Computed values

| Compound | System | Functional | Remark | Result |
|---|---|---|---|---|
| amorphous Al₂O₃ with 7.2 F atoms/nm² | surface Al atom (bonded to 4 O and F, and to O of the adsorbate; 1.7 Å below the adsorbate-free surface's top heavy atom) beside intact adsorbed hexafluoroacetylacetone (enol), coverage 0.90 per nm² | PBEsol ΔSCF on r2SCAN+rVV10 geometries | its lab check passed, but had no case like this; one small patch, and a learned potential made the glass; the surface is metastable, as it has a lower form | core-level Al 2p3/2 binding-energy shift (relative to the substrate's own line) 0.66 eV |
| AlN(0001), with three F for every four top Al atoms | surface Al atom (bonded to F and 3 N; 1.8 Å below the adsorbate-free surface's top heavy atom) beside reacted ZnEt2 (split into C2H5Zn (on F) and C2H5 (on Al)), coverage 1.00 per nm² | r2SCAN ΔSCF on r2SCAN+rVV10 geometries | its lab check passed, but had no case like this; the slab has an unscreened polarization field; the slab's own field lowers the top's lines by roughly 0.55 eV against the substrate's; other products may be lower | core-level Al 2p3/2 binding-energy shift (relative to the substrate's own line) -0.03 eV; initial-state part of the Al 2p3/2 shift (relative to the substrate's own line) -0.34 eV |